Simulation summary

CsKSe₃ (Cmc2₁, no. 36) / DFT-PBE / mean K–neighbor distance (8 nearest neighbors): 3.606 Å